Computed values

Within r2SCAN with spin-orbit coupling, Bi1 Hg2 Te4 Tl1 (No. 164) is found to have an E_inv (r2SCAN, negative for inverted bands) of 0.50 eV.

BaTaNbO6 (Pc) was studied in r²SCAN, where its crystallographic density Dx equals 6.74 g cm⁻³ and its cohesive energy per atom equals 6.92 eV per atom.

Within r2SCAN+rVV10 with independent particles and HSE06's gap, where absorption reaches 1 per μm, ordered Rb₀.₅Na₀.₅Se (No. 194) is found to have an absorption onset (α = 1 μm⁻¹) of 1.54 eV.

Al2 Be1 S4 (No. 82) was studied in r2SCAN+rVV10, where its average volume per atom equals 18.9 Å3/atom.

LiIr2Ge (Fm-3m) was studied in r²SCAN, where its average volume per atom equals 12.8 Å3/atom.

Within r2SCAN+rVV10, TlBa2BiS4 (Cm) is found to have a net spin moment of 0.00 μ_B/atom.

Within r²SCAN, Ba1 Mg1 Sn2 (No. 63) is found to have a net spin moment of 0.00 μ_B/atom.

As1 Cu1 Te2 (No. 186) was studied in GGA-PBE, where its highest hole effective mass in any crystal direction equals 0.85 m0, its hole density-of-states effective mass equals 2.29 m0, its VB1–VB2 splitting at the VBM equals 0.34 eV, its smallest energy separation to the next band among states near the valence band maximum equals 0.00 eV and its conduction-band complexity factor equals 7.8.

Li1 Rb1 Sn2 Te3 (No. 160) was studied in r2SCAN+rVV10, where its crystallographic density Dx equals 5.15 g cm⁻³, its energy above the lowest-energy combination of other phases equals 48 meV per atom and its cohesive energy per atom equals 3.08 eV per atom.

La1 Lu1 Mn2 O6 (No. 146) was studied in r²SCAN, where its average volume per atom equals 11.6 Å3/atom.

Be1 C1 Sc1 (No. 194) was studied in phonons alone in PBEsol, at 300 K, where its electron mean free path λ (300 K) equals 8.9 nm.

Within r2SCAN+rVV10, averaged at 300 K, Br4 Ge2 I1 Tl1 (No. 140) is found to have an avg. mh* of 1.36 m0.

Within HSE, Ca3 F2 O12 Ta4 (No. 166) is found to have an average volume per atom of 13.5 Å3/atom.

O4 Ra1 Se1 (No. 88) was studied in GGA-PBEsol, where its computed energy band gap equals 3.59 eV.

Bi1 La1 O1 S2 (No. 129) was studied in r²SCAN, where its high-frequency dielectric constant ε∞ (r2SCAN) equals 11.68.

Ag1 Na2 Sn1 (No. 216) was studied in r²SCAN, where its net spin moment equals 0.00 μ_B/atom.

Within r2SCAN+rVV10, without spin-orbit coupling, averaged at 300 K, As1 Au2 K5 O4 (No. 111) is found to have an avg. mh* of 0.50 m0.

Bi1 Rh1 Th1 (No. 216) was studied in r2SCAN+rVV10, where its crystallographic density Dx equals 11.67 g cm⁻³, its energy above the lowest-energy combination of other phases equals -198 meV per atom and its cohesive energy per atom equals 5.87 eV per atom.

Within r²SCAN, Ba2 Pt2 Yb1 (No. 71) is found to have a formation energy of -0.79 eV per atom.

Within r²SCAN, LiBaSb (P63/mmc) is found to have a net spin moment of 0.00 μ_B/atom.

Within a calculation of effective masses (r2SCAN on HSE06's structure, without spin-orbit coupling), Cu2 S3 Si1 (No. 44) is found to have a hole effective mass in the lightest direction of 0.47 m0, a highest hole effective mass in any crystal direction of 7.15 m0, a VB1–VB2 splitting at the VBM of 0.77 eV, a minimum energy separation to the next conduction band for states near the CBM of 1.97 eV, a smallest energy separation to the next band among states near the valence band maximum of 0.31 eV and a magnitude of the exchange splitting of the conduction band edge of 0.00 eV.

Within HSE, Ba1 H4 O6 (No. 15) is found to have a computed lowest direct bandgap of 5.20 eV.

Within HSE, Bi1 Ga1 O3 (No. 161) is found to have a computed energy band gap of 4.30 eV.

H3 I1 Sr2 (No. 164) was studied in r²SCAN, where its crystallographic density Dx equals 4.25 g cm⁻³, its energy above the lowest-energy combination of other phases equals 2 meV per atom and its cohesive energy per atom equals 2.99 eV per atom.